Crystal	Symmetry	System	Method	Remark	Result
CoPtNi	Imm2	biaxially strained by +1% in the (001) plane	MACE-MPA-0 (machine-learned potential)	-	E_strain 3.048 meV/atom; mean in-plane stress σ_∥ (positive = tensile) 3.790 GPa
MnAs2O6	P-31m	uniaxial strain ∥ [11-20]: -2.4%	SevenNet-0 (machine-learned potential)	-	E_strain 4.346 meV/atom; uniaxial stress (tension positive) -5.278 GPa
NbWMo3	Fmm2	biaxially strained by +1% in the (001) plane	DFT-PBEsol	doubtful	E_strain 3.940 meV/atom
In3BAs4	Pm	uniaxial strain ∥ [010]: +3%	DFT (LDA)	-	E_strain 4.946 meV/atom; uniaxial stress (tension positive) 2.206 GPa
AlB2N3	P6_3mc	biaxially strained by +0.5% in the (0001) plane	DFT-PBEsol	-	E_strain 0.742 meV/atom; mean in-plane stress σ_∥ (positive = tensile) 3.348 GPa
ordered Mg0.25Zn0.75O	Pmm2	biaxially strained by +1.5% in the (001) plane	DFT-PBE	-	E_strain 1.707 meV/atom; mean in-plane stress σ_∥ (positive = tensile) 1.423 GPa
YLuAl2O6	P-3m1	(0001) in-plane biaxial strain of -3.6%, no out-of-plane cell relaxation	MACE-MPA-0 (machine-learned potential)	-	E_strain 36.86 meV/atom; mean in-plane stress σ_∥ (positive = tensile) -15.36 GPa
cubic double perovskite Sr2CrReO6	-	biaxially strained by +3% in the (111) plane	CHGNet 0.3.0 (machine-learned potential)	-	E_strain 12.99 meV/atom; mean in-plane stress σ_∥ (positive = tensile) 5.623 GPa
GaAs	-	(110) in-plane biaxial strain of +2%, no out-of-plane cell relaxation	DFT-PBE	doubtful: it includes the strain energy of another functional's geometry	E_strain -7.181 meV/atom
HfWN2	P-6m2	[0001]–[11-20] shear strain: +6.75%	MACE-MPA-0 (machine-learned potential)	-	E_strain 12.94 meV/atom; τ_shear 5.820 GPa
rock-salt HfC	-	-3% strain along [001], no Poisson relaxation	MACE-MPA-0 (machine-learned potential)	-	E_strain 22.34 meV/atom; uniaxial stress (tension positive) -19.88 GPa
alpha-NaAlO2	-	uniaxial strain ∥ [1-100]: +0.5%	PET-OMat-S (machine-learned potential)	-	E_strain 0.189 meV/atom; uniaxial stress (tension positive) 1.310 GPa